Computed values

formula & symmetry & system & theory & result \\
\hline
NaCl-type MgSe & - & Ni$_{\mathrm{Mg}}$, 1 in 27 & MACE-MPA-0 (machine-learned potential) & substitution energy E$_{sub}$ 3.04 eV \\
LiN$_3$(11$\bar{2}$0) slab & R$\bar{3}$m, No. 166 & 9.7 Å film & PBEsol & ionization potential 5.97 eV \\